Simulation summary

1. V3MoRu2 in Cmmm: r2SCAN meta-GGA E_f -0.3 eV/atom
2. orthorhombic AlHf2NZr in Cmcm, orthorhombic: r2SCAN meta-GGA E_f -1.1 eV/atom
3. Mn5Ga2Si in I4/mmm: r2SCAN meta-GGA E_f -0.2 eV/atom
4. Na3AgO2 in Ibam: HSE06 hybrid DFT E_f -1.0 eV/atom
5. monoclinic H2NV8 in C2/m, monoclinic: r2SCAN meta-GGA E_f -0.4 eV/atom
6. tetragonal Ni3Ta2 in P4/nmm, tetragonal: r2SCAN meta-GGA E_f -0.3 eV/atom
7. monoclinic GaO4ScZn in P21/m, monoclinic: r2SCAN meta-GGA E_f -2.6 eV/atom
8. tetragonal LaMgSb2 in P4/nmm, tetragonal: r2SCAN meta-GGA E_f -0.9 eV/atom
9. rhombohedral Al2CS in R-3m, rhombohedral: r2SCAN meta-GGA E_f -0.7 eV/atom
10. tetragonal AsO32V8Y7 in I-4, tetragonal: r2SCAN meta-GGA E_f -3.1 eV/atom
11. Pd4Au5 in I4/mmm: r2SCAN meta-GGA E_f -0.1 eV/atom
12. iron pyrite (ferrous disulfide), NSP calculation: r2SCAN+rVV10 E_f -0.6 eV/atom; vs expt.: FeS2 (pyrite, Pa-3): formation enthalpy -178.2 kJ/mol (298.15 K)